Cr migration by the interstitial mechanism in InGaZnO4 [P2/m] (with its cations ordered, path: the lowest for long-range travel along one line, charge +3) was studied in r²SCAN (remark: depends on the cell's size; a rival form or path lies close; the supercell may bias an open shell's anisotropy; not checked against measurements), where its lowest principal value of the saddle's elastic dipole less the ground state's orientation average (positive if it expands the crystal) equals -10.7 eV, its middle principal value of the saddle's elastic dipole less the ground state's orientation average (positive if it expands the crystal) equals 2.4 eV and its highest principal value of the saddle's elastic dipole less the ground state's orientation average (positive if it expands the crystal) equals 8.9 eV.
The reaction HfI4 → HfI3* + I* on clean C54-TiSi₂(001) (slab cell with a surface area of 1.57 nm²) was studied in rev-vdW-DF2//r²SCAN+rVV10 (remark: not checked against measurements; other bonds change too; the slab has a lower form), where its reaction energy (from the separated reactants to the adsorbed products) equals -4.35 eV.